{"compound": "Sc2SnTe4", "space_group": "C2/m", "method": "r2SCAN+rVV10", "bulk modulus [GPa]": 39}
{"compound": "hexagonal GdPdCd", "space_group": "P-62m, no. 189", "method": "r²SCAN", "bulk modulus [GPa]": 87}
{"compound": "Al6C3N2", "space_group": "R-3m", "method": "r²SCAN", "bulk modulus [GPa]": 182}
{"compound": "monoclinic LaIn3S6", "space_group": "P2_1/m, no. 11", "method": "r²SCAN", "bulk modulus [GPa]": 68}
{"compound": "MnCo2Al4", "space_group": "I4/mmm", "method": "r²SCAN", "bulk modulus [GPa]": 129}
{"compound": "tetragonal MnFe3Al4", "space_group": "I4/mmm, no. 139", "method": "r²SCAN", "bulk modulus [GPa]": 117}
{"compound": "Zr4Ti3", "space_group": "P63/m", "method": "r²SCAN", "bulk modulus [GPa]": 102}
{"compound": "monoclinic Ta3WMoAs4", "space_group": "Cm, no. 8", "method": "r²SCAN", "bulk modulus [GPa]": 149}
{"compound": "trigonal Nd6Ge3Se14", "space_group": "P3, no. 143", "method": "r2SCAN+rVV10", "bulk modulus [GPa]": 61}
{"compound": "monoclinic Ni2AlSi", "space_group": "P2_1, no. 4", "method": "r²SCAN", "bulk modulus [GPa]": 191}
{"compound": "trigonal NaZr3Te6", "space_group": "P-31m, no. 162", "method": "r2SCAN+rVV10", "bulk modulus [GPa]": 25}
{"compound": "orthorhombic LaSc2O4", "space_group": "Cmcm, no. 63", "method": "r2SCAN+rVV10", "bulk modulus [GPa]": 175}
{"compound": "tetragonal NdGaSi", "space_group": "I4_1md, no. 109", "method": "r2SCAN+rVV10", "bulk modulus [GPa]": 92}
{"compound": "orthorhombic CdZn2Se3", "space_group": "Cmc2_1, no. 36", "method": "r2SCAN+rVV10", "bulk modulus [GPa]": 63}
{"compound": "monoclinic Ca8NbMo15O32", "space_group": "C2/m, no. 12", "method": "r2SCAN+U", "bulk modulus [GPa]": 147}
{"compound": "kusachiite (bismuth cuprate)", "method": "r²SCAN", "bulk modulus [GPa]": 61}
{"compound": "βII-dilithium manganese silicate", "method": "r²SCAN", "bulk modulus [GPa]": 95}
{"compound": "tetragonal ZnIn2SiN4", "space_group": "I-42m, no. 121", "method": "r²SCAN", "bulk modulus [GPa]": 169}
{"compound": "orthorhombic ordered TiGe1.5Si0.5", "space_group": "C222_1, no. 20", "method": "r²SCAN", "bulk modulus [GPa]": 128}
{"compound": "hexagonal Mg2V3O8", "space_group": "P6_3mc, no. 186", "method": "r2SCAN+U", "bulk modulus [GPa]": 152}
{"compound": "cubic Ho3Ni6Si2", "space_group": "Im-3m, no. 229", "method": "r²SCAN", "bulk modulus [GPa]": 133}
{"compound": "orthorhombic K2PbIn2O6", "space_group": "Cmcm, no. 63", "method": "r²SCAN", "bulk modulus [GPa]": 76}
{"compound": "CuMg2InS4", "space_group": "I-42m", "method": "r2SCAN+rVV10", "bulk modulus [GPa]": 68}
{"compound": "tetragonal Zn2GeS4", "space_group": "I-42m, no. 121", "method": "r²SCAN", "bulk modulus [GPa]": 48}